We ran r2SCAN+D3(BJ) on C2H8INOGe (space group P-1, no. 2) (at 4.5 GPa) and found that its mean atomic volume is 10 Å³ per atom.
When Gd2Zn2In (space group P4/mbm, no. 127) is calculated with HSE, the mean atomic volume is 24 Å³ per atom.